First-principles data

formula & functional & remark & result \\
\hline
amorphous Al22.1Si11.7Na6.4O59.8 & r2SCAN+rVV10 & a learned potential made the glass & Born effective charge averaged over Al atoms 2.65 e; Born effective charge averaged over Na atoms 1.10 e; Born effective charge averaged over O atoms -1.70 e; Born effective charge averaged over Si atoms 3.05 e \\
amorphous Zn23.1Ge7.7W7.7O61.5 & r2SCAN+rVV10 & a learned potential made the glass & Born effective charge averaged over Ge atoms 3.44 e; Born effective charge averaged over O atoms -1.93 e; Born effective charge averaged over W atoms 5.13 e; Born effective charge averaged over Zn atoms 2.27 e \\
amorphous Al74Y16B10 oxynitride with 49% N & r2SCAN+rVV10 & a learned potential made the glass & Born effective charge averaged over Al atoms 2.62 e; Born effective charge averaged over B atoms 1.75 e; Born effective charge averaged over N atoms -2.38 e; Born effective charge averaged over O atoms -2.11 e; Born effective charge averaged over Y atoms 3.60 e \\
amorphous Ta52Ga26Bi22 oxide & r2SCAN+rVV10 & a learned potential made the glass & Born effective charge averaged over Bi atoms 4.10 e; Born effective charge averaged over Ga atoms 3.18 e; Born effective charge averaged over O atoms -2.41 e; Born effective charge averaged over Ta atoms 5.94 e \\
amorphous silicon-tellurium-selenium (33 at.% Si, 49 at.% Te and 18 at.% Se) & r2SCAN+rVV10 & a learned potential made the glass & Born effective charge averaged over Se atoms -1.36 e; Born effective charge averaged over Si atoms 1.86 e; Born effective charge averaged over Te atoms -0.75 e \\
amorphous Si30Al12.2O16.8N41 & r2SCAN+rVV10 & a learned potential made the glass & Born effective charge averaged over Al atoms 2.81 e; Born effective charge averaged over N atoms -2.35 e; Born effective charge averaged over O atoms -2.01 e; Born effective charge averaged over Si atoms 3.22 e \\
amorphous Si22.3O55.6Li22.1 & r2SCAN+rVV10 & a learned potential made the glass & Born effective charge averaged over Li atoms 1.05 e; Born effective charge averaged over O atoms -1.64 e; Born effective charge averaged over Si atoms 3.05 e \\
amorphous Si51Ge25Sr24 oxide & r2SCAN+rVV10 & a learned potential made the glass & Born effective charge averaged over Ge atoms 3.24 e; Born effective charge averaged over O atoms -1.71 e; Born effective charge averaged over Si atoms 3.16 e; Born effective charge averaged over Sr atoms 2.42 e \\
amorphous Al23.5Zr13.8O62.8 & r2SCAN+rVV10 & a learned potential made the glass & Born effective charge averaged over Al atoms 2.91 e; Born effective charge averaged over O atoms -2.15 e; Born effective charge averaged over Zr atoms 4.79 e \\
amorphous Al32.9La9.8O43.5N13.7 & r2SCAN+rVV10 & a learned potential made the glass & Born effective charge averaged over Al atoms 2.62 e; Born effective charge averaged over La atoms 3.98 e; Born effective charge averaged over N atoms -2.38 e; Born effective charge averaged over O atoms -2.12 e \\
amorphous Ti28.8Nb3.9O67.3 & r2SCAN+rVV10 & a learned potential made the glass & Born effective charge averaged over Nb atoms 6.67 e; Born effective charge averaged over O atoms -2.68 e; Born effective charge averaged over Ti atoms 5.35 e \\
amorphous germanium-sulfur (33 at.% Ge and 67 at.% S) & r2SCAN+rVV10 & a learned potential made the glass & Born effective charge averaged over Ge atoms 2.49 e; Born effective charge averaged over S atoms -1.23 e \\
amorphous germanium-silicon-selenium (40 at.% Ge, 27 at.% Si and 33 at.% Se) & r2SCAN+rVV10 & a learned potential made the glass & Born effective charge averaged over Ge atoms 0.83 e; Born effective charge averaged over Se atoms -1.85 e; Born effective charge averaged over Si atoms 0.99 e \\
amorphous SiCN:H (65 at.% Si, 6 at.% C, 7 at.% N and 22 at.% H, ρ = 2.010 g/cm³) & r2SCAN+rVV10 & a learned potential made the glass; the alloy has partly unmixed & Born effective charge averaged over C atoms -0.54 e; Born effective charge averaged over H atoms -0.26 e; Born effective charge averaged over N atoms -3.13 e; Born effective charge averaged over Si atoms 0.48 e \\
amorphous germanium-antimony-tellurium-selenium (18 at.% Ge, 19 at.% Sb, 18 at.% Te and 45 at.% Se) & r2SCAN+rVV10 & a learned potential made the glass & Born effective charge averaged over Ge atoms 2.41 e; Born effective charge averaged over Sb atoms 2.84 e; Born effective charge averaged over Se atoms -1.74 e; Born effective charge averaged over Te atoms -1.16 e \\
amorphous Si46B30P24 oxide & r2SCAN+rVV10 & a learned potential made the glass & Born effective charge averaged over B atoms 2.36 e; Born effective charge averaged over O atoms -1.55 e; Born effective charge averaged over P atoms 3.42 e; Born effective charge averaged over Si atoms 3.29 e \\